Calculated properties

Within DFT-PBE, wurtzite AlP (space group P63mc) is found to have an atomic volume of 20.9 Å3/atom.